DFT results

Ta4N5 (I4/m), Ru migration by the interstitial mechanism / PBEsol on r²SCAN geometries (remark: not checked against measurements; a lower path may be missing) / migration barrier in all three dimensions 4.26 eV / solution energy at the highest saddle point, relative to bulk Ru 7.67 eV
nickel monoaluminide (NiAl) (Pm$\bar{3}$m, #221), lanthanum diffusion via vacancies, substitutional on the Al site, paired with V_Al / r2SCAN (remark: not checked against measurements; activation energies built on it missed their lab check) / migration barrier in all three dimensions 3.21 eV / E$_{saddle}$,max (solute hops) − E$_{min}$ (solute–vacancy pair) 3.21 eV
diffusion of the Al vacancy along the coincidence interface of Al-terminated θ-CuAl2(001) with Ta-terminated WC-type TaN(0001), 3:15 heterointerface supercell, azimuthal angle 15°, misfit strain of 0.1% and -3.7% accommodated in TaN / RPBE (remark: the same calculation in r2SCAN missed its lab check; an idealized interface) / diffusion barrier along [010] 0.87 eV / diffusion barrier along [$\bar{1}$00] 0.87 eV / excess migration barrier over bulk for the easiest direction 0.35 eV / migration barrier in the easiest direction minus the bulk's, plus the segregation energy -0.44 eV
cobalt disilicide (CoSi$_{2}$) (Fm$\bar{3}$m, #225), rhodium diffusion via vacancies, substitutional on the Co site, paired with V_Co / optB86b-vdW on r²SCAN geometries (remark: not checked against measurements; an upper bound; activation energies built on it missed their lab check) / migration barrier in all three dimensions 2.28 eV / E$_{saddle}$,max (solute hops) − E$_{min}$ (solute–vacancy pair) 1.53 eV
TiTaN2 (I41/amd), Mn migration by the interstitial mechanism, an ordered alloy / RPBE on r²SCAN geometries (remark: not checked against measurements) / diffusion barrier along [100] 0.69 eV / migration barrier in all three dimensions 0.77 eV / solution energy at the highest saddle point, relative to bulk Mn 6.20 eV
Zr (P63/mmc), Be migration by the interstitial mechanism / PBEsol on r²SCAN geometries (remark: not checked against measurements; activation energies built on it missed their lab check) / migration barrier in all three dimensions 0.60 eV
titanium disilicide (TiSi$_{2}$) (Cmcm, #63), palladium diffusion via vacancies, substituting for Si, with an Si vacancy partner, cell setting a < c < b / PBEsol on r²SCAN geometries (remark: not checked against measurements; activation energies built on it missed their lab check) / barrier to migration parallel to the (010) plane 1.14 eV / upper bound on the migration barrier for three-dimensional diffusion 2.46 eV / E$_{saddle}$,max (solute hops) − E$_{min}$ (solute–vacancy pair) 1.14 eV
TaN (P-62m), Au migration by the interstitial mechanism / optB86b-vdW on r²SCAN geometries (remark: not checked against measurements) / diffusion barrier along [001] 3.18 eV / upper bound on the migration barrier for three-dimensional diffusion 3.60 eV / E$_{int}$ − E$_{min}$, with E$_{int}$ for the true interstitial and E$_{min}$ for the lowest-energy form, on a host site 0.74 eV / migration barrier for purely interstitial diffusion, without occupying a host lattice site 2.86 eV
diffusion of the pair of substitutional W and a vacancy on Al sites in bulk L12 Al3Sc / RPBE (remark: not checked against measurements) / E$_{m}$ 2.18 eV
divanadium nitride (V$_{2}$N) (P$\bar{3}$1m, #162), tantalum diffusion via vacancies, on the V sublattice, in a pair with one V vacancy / PBEsol on r²SCAN geometries (remark: not checked against measurements; activation energies built on it missed their lab check) / barrier to migration parallel to the (001) plane 2.88 eV / upper bound on the migration barrier for three-dimensional diffusion 2.95 eV / E$_{saddle}$,max (solute hops) − E$_{min}$ (solute–vacancy pair) 2.56 eV
trinickel silicide (Ni$_{3}$Si) (Pm$\bar{3}$m, #221), germanium diffusion via vacancies, initial configuration Ge on Ni site plus V(Ni), ground-state pair has Ge shifted to the Si site / RPBE on r²SCAN geometries (remark: not checked against measurements; an upper bound; activation energies built on it missed their lab check) / migration barrier in all three dimensions 0.96 eV / E$_{saddle}$,max (solute hops) − E$_{min}$ (solute–vacancy pair) 0.79 eV
NiSi2 (Fm-3m), Ge migration by the interstitial mechanism / r2SCAN (remark: not checked against measurements) / migration barrier in all three dimensions 1.07 eV / solution energy at the highest saddle point, relative to bulk Ge 5.95 eV
boron nitride (BN) (F$\bar{4}$3m, #216), Mo$_{\mathrm{i}}$ diffusion, path: the lowest for long-range travel, charge +2 / PBEsol (remark: not checked against measurements) / migration energy 1.64 eV
Ti3SiC2 (P63/mmc), Pt migration by the interstitial mechanism / r2SCAN (remark: not checked against measurements) / barrier to migration parallel to the (001) plane 0.23 eV / solution energy at the highest saddle point, relative to bulk Pt 0.07 eV
diffusion of the interstitial H in bulk Pnma NiSi / r²SCAN+rVV10 (remark: the same calculation in r2SCAN missed its lab check) / E$_{m}$ 0.28 eV
diffusion of the interstitial O along the coincidence interface of Al3Sc(111) with N-terminated WC-type TaN(0001), matched at 1:4 surface cells, rotated by 0°, TaN strained by -1.6% and -1.6% / RPBE (remark: the same calculation in r2SCAN missed its lab check; an idealized interface) / diffusion barrier along [10$\bar{1}$] 1.13 eV / diffusion barrier along [$\bar{1}$2$\bar{1}$] 1.13 eV / excess migration barrier over bulk for the easiest direction 0.61 eV / migration barrier in the easiest direction minus the bulk's, plus the segregation energy -0.37 eV